Crystal  Symmetry  Case  Method  γ_surf [J/m²]
KMg2Cd2As3  #166  (11-20) facet, 4.4-Å-thick slab  HSE06  0.4
ReTe2  Pa-3  (001) surface, 6.5 Å film  PET-OMat-S (machine-learned potential)  0.1
PdZrAs2  P4/nmm  (100) surface, 3.9 Å film  r2SCAN  1.1
InGa4AsSb4  #8  (010) facet, 8.6-Å-thick slab  PET-MAD-S 1.6 (machine-learned potential)  0.5